Computed values

B$_{2}$BeSe$_{4}$ in #7 by r2SCAN → static k value 8
wurtzite LiF in P63mc by r2SCAN → static k value 4 [experimental value: LiF (NaCl structure, Fm-3m): static permittivity = 9.3 (single crystal, 298 K)]
BNaO$_{2}$ in #176 by r2SCAN → static k value 4
KGe3P3 in Pmc21 by r2SCAN+rVV10 → static k value 9
Ge$_{2}$KSbTe$_{4}$ in #12 by r2SCAN+rVV10 → static k value 96
KNaO$_{3}$Ti in #15 by r2SCAN+rVV10 → static k value 10
BeO$_{4}$Y$_{2}$ in #62 by r2SCAN → static k value 13
InN$_{4}$TaZr in #46 by r2SCAN → static k value 47
CaLiN$_{2}$Sc in #156 by r2SCAN+rVV10 → static k value 14
Na$_{2}$Se$_{3}$Zr in #12 by r2SCAN+rVV10 → static k value 19
Ti2O3(C2O4) in P-1 by r2SCAN+D4 → static k value 23
2H-MoSe$_{2}$ in #194 by r2SCAN+rVV10 → static k value 13 [experimental value: static permittivity = 17.8 (2H, in the basal plane, infrared reflectivity)]